Calculated properties

## AgTe5 (P-1, #2)
r2SCAN+rVV10 results
bulk modulus B0: 41 GPa

## skutterudite Co2Ge3S3
a photodiode's simulation (drift-diffusion, with HSE06's gap and AMSET on r2SCAN's bands) results
saturation current density J_sat: 3409.5 A/cm²

## spinel cobalt manganite
r2SCAN+U results
remark: without LO-TO splitting
maximum zone-center phonon frequency (no LO-TO splitting): 659 cm^-1

## LiCu5I6 (P3m1, #156)
r2SCAN with independent particles and HSE06's gap, at long wavelengths results
IPA birefringence Δn(0) in the static limit: 0.034
static refractive index in the independent-particle approximation: 2.22

## ScNi4P2 (P42/mnm, #136)
DFT (r2SCAN) results
rigidity modulus: 81 GPa
Young modulus: 213 GPa

## Mg6GaGe2 (P-62m, #189)
r2SCAN+rVV10 results
bulk modulus B0: 57 GPa

## ordered Zr0.5Ti0.5S3 (Pm, #6)
r2SCAN+rVV10, averaged at 300 K results
average hole effective mass: 0.86 m_e

## La4ON2 (R-3m, #166)
rev-vdW-DF2 results
calculated density: 6.82 g/cc
decomposition energy ΔEd (compound minus competing phases): 27 meV/atom
DOS at the Fermi level: 0.71 per eV per atom

## CuMnGaS3 (Cm, #8)
DFT (r2SCAN) results
highest magnetic moment on any atom: 4.11 Bohr magnetons
saturation magnetization: 0.00 T
energy advantage of parallel spin alignment over the best alternative arrangement: -65 meV per magnetic atom

## Na2[B(OH)4]Cl (P4/nmm)
hybrid DFT (HSE06) results
computed band gap: 6.79 eV

## Cu2TcBr6 (R-3, #148)
DFT (r2SCAN) results
net magnetic moment μ: 0.00 μB/atom

## ScMg2Au3 (P-3m1)
DFT (r2SCAN) results
net magnetic moment μ: 0.00 μB/atom

## AlGeTe3 (P-31m, #162)
AMSET without the carriers' screening of phonons (r2SCAN's bands fitted to HSE06's, with spin-orbit coupling) results
AMSET electron drift mobility at T = 600 K: 50 cm²/(V s)
AMSET-calculated power factor (PF) at 600 K, maximised over electron concentration: 40.3 μW/(cm K²)
AMSET-predicted Seebeck coefficient α at 600 K for 10¹⁹ cm⁻³ electron doping: -427 uV/K
peak dimensionless figure of merit for electron carriers at 600 K with an assumed phonon thermal conductivity κph: 1.17
electron drift mobility along the second-best axis at T = 600 K from AMSET: 55 cm²/(V s)
1/τ_POP (electrons, pure crystal, 600 K): 62.1 per ps

## ordered Mg0.2Zn0.8S (P3m1, #156)
derived from AMSET without the carriers' screening of phonons (r2SCAN's bands fitted to HSE06's, with spin-orbit coupling), and from the phonons' Boltzmann equation (r2SCAN+rVV10) results
dimensionless figure of merit at 600 K, optimised over electron concentration, with the phonon thermal conductivity scaled from 300 K: 0.0175

## lithium phosphide (P63/mmc, #194)
HSE06+D3 results
net magnetic moment μ: 0.00 μB/atom

## chalcopyrite copper aluminum telluride
full matrix elements in PBEsol, on HSE06's bands results
hole mobility calculated with full matrix elements: 330 cm²/(V s)

## LaNi2In2 (C2/m, #12), (100) slab, ISPIN = 1
DFT (r2SCAN) results
work function Φ: 2.86 eV

## Ca2Cd2TeSe3 (C2)
HSEsol results
computed smallest direct gap: 2.66 eV
computed band gap with SOC: 2.52 eV
calculated density: 4.25 g/cc
decomposition energy ΔEd (compound minus competing phases): 208 meV/atom

## antifluorite Rb2O (Fm-3m)
r2SCAN+rVV10 results
calculated density: 4.14 g/cc
decomposition energy ΔEd (compound minus competing phases): -153 meV/atom
atomization energy per atom: 2.63 eV atom⁻¹
observed: density = 4 g/cm³, cohesive energy = 2.56 eV per atom (atomization enthalpy at 298 K, from measured heats, thermochemical cycle)

## ordered AgAlSe1.5S0.5 (C2, #5)
hybrid DFT (HSE06) results
remark: with a line 65% as strong at 170 cm⁻¹
HSE06 phonon frequency ω of the strongest Raman-active mode with 150 < ω < 450 cm⁻¹: 230 cm^-1

## PdCu5Al2 (Pbam, #55)
r2SCAN, from the optical spectrum results
ħω_p (Drude): 7.02 eV

## Ho2Ni5B4 (C2/m, #12)
DFT (r2SCAN) results
calculated density: 8.65 g/cc
decomposition energy ΔEd (compound minus competing phases): 29 meV/atom
DOS at the Fermi level: 0.44 per eV per atom

## Al6IrO12 (R-3, #148)
DFT (r2SCAN) results
volume per atom: 9.0 Å^3/atom

## ThB2O5 (C2/c, #15)
DFT (r2SCAN) results
bulk modulus B0: 76 GPa